Calculated properties

Task: estimate the r2SCAN on HSE06 geometries result for C_O in rocksalt magnesium monoxide (charge +2, spin 1, about C2v symmetry, nucleus: Mg with 6 O at 2.02 to 2.38 Å, 3.18 Å from the atom with the most spin, mean of 2 alike) (remark: this charge is never the stable one; the isotropic part lacks core polarization).
Answer: ²⁵Mg isotropic hyperfine coupling constant -0.83 MHz and axial component b of the ²⁵Mg hyperfine tensor (A∥ = A_iso + 2b) -0.21 MHz